1. ZnHf4Se8 [F-43m]: r²SCAN+rVV10 total magnetic moment per atom 0.00 μ_B/atom
2. Ag₄Zn [#62]: r²SCAN total magnetic moment per atom 0.00 μ_B/atom
3. MgPd₂Sn [#225]: r²SCAN total magnetic moment per atom 0.00 μ_B/atom
4. B₂Mo₄SiTc [#140]: LDA total magnetic moment per atom 0.00 μ_B/atom
5. AlCuMg₁₄O₁₆ [#47]: HSE06 total magnetic moment per atom 0.00 μ_B/atom
6. PtVO4 [Pc]: r²SCAN+U total magnetic moment per atom 0.00 μ_B/atom
7. ordered CdGe₀.₅Si₀.₅P₂ [#82]: HSE06+D3 total magnetic moment per atom 0.00 μ_B/atom
8. BaSr7Ac8Ga8Ti8O48 [F-43m]: PBE0 total magnetic moment per atom 0.00 μ_B/atom
9. CSiTi₂ MAX phase: r²SCAN total magnetic moment per atom 0.00 μ_B/atom
10. InO₂Sn [#107]: r²SCAN total magnetic moment per atom 0.00 μ_B/atom
11. HgTaSe2 [P-6m2]: r²SCAN+rVV10 total magnetic moment per atom 0.00 μ_B/atom
12. CaO₄W [#88]: r²SCAN0 total magnetic moment per atom 0.00 μ_B/atom
13. Cu₂MgSiTe₄ [#121]: r²SCAN+rVV10 total magnetic moment per atom 0.00 μ_B/atom
14. InN₄Zr₃ [#166]: r²SCAN total magnetic moment per atom 0.00 μ_B/atom
15. GeLi₂Na₄S₂Sb [#139]: vdW-DF3-opt2 total magnetic moment per atom 0.00 μ_B/atom
16. AgBaO₂ [#123]: r²SCAN total magnetic moment per atom 0.00 μ_B/atom
17. Au₇Pd₅ [#44]: r²SCAN total magnetic moment per atom 0.00 μ_B/atom
18. B₈Ca₃NO₁₅Y [#173]: r²SCAN total magnetic moment per atom 0.00 μ_B/atom
19. InReSc₂Ti₂ [#123]: PBEsol (remark: the magnetic order is undecided) total magnetic moment per atom 0.00 μ_B/atom
20. LaReN2 [I-42d]: r²SCAN total magnetic moment per atom 0.00 μ_B/atom
21. BiO₄Ta [#2]: HSE06 total magnetic moment per atom 0.00 μ_B/atom
22. Au₇Ga₃InO₁₄Rh₃ [#147]: r²SCAN total magnetic moment per atom 0.00 μ_B/atom
23. Hg2TaNbH2S4 [P3m1]: r²SCAN+rVV10 total magnetic moment per atom 0.00 μ_B/atom
24. As₂GaGe₂LiSi₅ [#1]: r²SCAN+rVV10 total magnetic moment per atom 0.00 μ_B/atom